Simulation summary

| compound | case | functional | remark | result |
|---|---|---|---|---|
| Ru<sub>3</sub>(CO)<sub>12</sub>–purge–SiH<sub>4</sub>–purge–H<sub>2</sub>–purge sequence for thermal atomic layer deposition of RuSi on RuSi(110) (CsCl prototype, Ru/Si surface termination) | doses: 10 Pa for 2 s then 100 Pa for 10 s then 100 Pa for 10 s, with 5 s purges | a mean-field microkinetic model on rev-vdW-DF2 (worse than guessing on published processes) | this model missed its lab check; growth from the precursor alone may be false; the model has no sink for the precursor's carbon, so any that stays limits growth; unlimited, CVD-like growth from an endless supply of gas, off the film's composition | net growth per cycle (GPC) of Ru at 300 °C 57000 atoms/nm²; net growth per cycle (GPC) of Si at 300 °C 86000 atoms/nm² |
| EBCHDRu–purge–N<sub>2</sub>H<sub>4</sub>–purge sequence for thermal ALD of Ru on a Ru(0001) substrate | doses: 10 Pa for 2 s then 100 Pa for 10 s, with 5 s purges, PhEt: ethylbenzene, chd: 1,3-cyclohexadiene | a mean-field microkinetic model on rev-vdW-DF2 (worse than guessing on published processes) | this model missed its lab check; the model has no sink for the precursor's carbon, so any that stays limits growth; no growth of Ru, with solid C favoured; that may be false, as this functional puts deposition too far uphill | net growth per cycle (GPC) of Ru at 100 °C 0.00 atoms/nm²; net growth per cycle (GPC) of Ru at 200 °C 0.00 atoms/nm²; net growth per cycle (GPC) of Ru at 300 °C 0.00 atoms/nm² |